[PBEsol+DMFT] Ag4Rh (space group I4/m, No. 87), -2.4% uniaxial strain along [001]: largest persistent d-electron local moment in the paramagnet = 0.175 Bohr magnetons, largest equal-time local magnetic moment of any d shell = 1.137 Bohr magnetons, effective mass enhancement = 1.253
[PET-OMat-S+D3(BJ) (machine-learned potential)] AuGaTe2 (space group I-42d): mean atomic volume = 29.9 A^3/atom
[DD-PBE0] ScRbTe2 (space group R-3m, No. 166): computed E_gap = 1.56 eV
[hybrid DFT (HSE06)] ordered In0.5Al0.5N (space group P3m1, No. 156), +0.75% uniaxial strain along [0001]: computed minimum direct band gap = 1.680 eV; vs lab value: In0.5Al0.5N (alloy, wurtzite, P63mc): optical gap = 2.56 eV (film, sputtered on sapphire, degenerate n-type 10^20-10^21 cm-3, Burstein-Moss shifted)
[DFT (PBEsol)] HfRuIr6 (space group P4/mmm) (remark: without LO-TO splitting): highest optical phonon frequency at Γ = 202 cm^-1
[rVV10] Al4TeSe3At4 (space group P1): mean atomic volume = 34.8 A^3/atom
[DFT (r2SCAN)] wurtzite germanium carbide (space group P63mc, No. 186): theoretical density = 5.892 g/cm^3, average nearest-neighbor distance = 1.976 Å, Ge–neighbour distance averaged over the 4 closest atoms = 1.979 Å, C–neighbour distance averaged over the 4 closest atoms = 1.979 Å
[PET-OMAD-S (machine-learned potential)] fluorite CdF2 (space group Fm-3m): VRH shear modulus G = 28.43 GPa, Hill-averaged Young's modulus = 78.27 GPa, elastic constant C11 = 175.2 GPa, elastic constant C12 = 71.22 GPa, elastic constant C44 = 18.52 GPa, Hill-averaged Poisson ratio = 0.377; vs lab value: shear modulus = 32.62 GPa (fluorite, 295 K, Hill average of single-crystal constants, ultrasonic pulse), C11 = 184 GPa (cubic), C12 = 66.2 GPa (fluorite, single crystal, 295 K), C44 = 22 GPa (fluorite, single crystal, 295 K), Poisson's ratio = 0.36 (fluorite, 295 K, Hill average of single-crystal constants, ultrasonic pulse)
[DFT (PBEsol)] Al5P3As2 (space group Imm2): incompressibility = 81 GPa
[DFT (r2SCAN)] Hf3Ti3In2 (space group C222): Hf–neighbour distance averaged over the 12 closest atoms = 3.049 Å
[DFT (PBEsol)] D03 Fe3Ge, +2% biaxial strain in the (110) plane: min. optical phonon freq. at Γ (imag. as negative) = 199.3 cm^-1
[PET-OMAD-S (machine-learned potential)] TlAlPAs (space group P-4m2): min. optical phonon freq. at Γ (imag. as negative) = 34.63 cm^-1